Simulation summary

Crystal & Space group & System & Method & Remark & Result \\
\hline
tantalum aluminum carbide (Ta$_{2}$AlC) & P6$_{3}$/mmc & Ag$_\text{C}$ & RPBE on r2SCAN geometries & not checked against measurements & solution energy of Ag relative to bulk Ag and diamond 8.47 eV \\
a free-standing (101) film of 5 cation layers cut from tetragonal (P42/nmc) Hf0.5Zr0.5O2 & - & indexed on a 3.6 × 3.6 × 5.2 Å cell, Hf and Zr in alternate planes, 1×2 cell, bare & one-shot HSE06 on r2SCAN+rVV10 orbitals and geometries & not checked against measurements; it may have no barrier to the lower form; only metastable & surface energy γ (mean of both faces) 1.14 J m⁻²; relative energy ΔE referenced to monoclinic P21/c bulk 447.2 meV per cation \\
the second transition state in the aqueous oxidation of the Si-Ge bond of Si(GeH3)(OH)2-GeH3 (a cluster model of SiGe) by HO2⁻ & - & 2 further explicit waters, etchant at 1 mol/L, multistep oxidation; at this point: Ge-O forms, Si-Ge breaks, O-O breaks and H transfer & B3LYP-D4/C-PCM & - & Si–Ge distance to the leaving group 2.609 Å; imaginary frequency magnitude 342 cm⁻¹ \\
Si(100)-(2×1) with Br-saturated dimers (1 Br on each dimer Si) & - & recoil ejection of Si from the surface, Si launched straight out along the surface normal, E$_{recoil}$ = 17.93 eV, 4×Si-Si bonds, 3.31 Å under the highest atom, A = 1.18 nm², T = 0 K, one run & r2SCAN molecular dynamics & - & ΔE$_{pot}$ at 116.45 fs 12.94 eV \\